Calculated properties

[r²SCAN] Ta2NbW5 (space group Pmm2): ΔHf = 0.09 eV/atom